[optPBE-vdW] PbNi2Sn2O7 (#139) (remark: not the ground state): V/N = 12.5 Å³/atom
[hybrid DFT (HSE06)] Nb4WC2N3 (P-6m2): V/N = 10.7 Å³/atom
[hybrid DFT (HSE06)] Mg2Nb2Se7 (#12): V/N = 28.6 Å³/atom
[hybrid DFT (HSE06)] NbCu2Ag (#123): V/N = 15.0 Å³/atom
[vdW-DF] HfSnO4 (I-4m2): V/N = 15.0 Å³/atom
[mBEEF] Y2BiO2 (#139): V/N = 20.3 Å³/atom
[DFT-PBEsol] RhPdZnGe (#99): V/N = 13.9 Å³/atom
[PET-OMAD-S (machine-learned potential)] ZrVAg (#129): V/N = 17.1 Å³/atom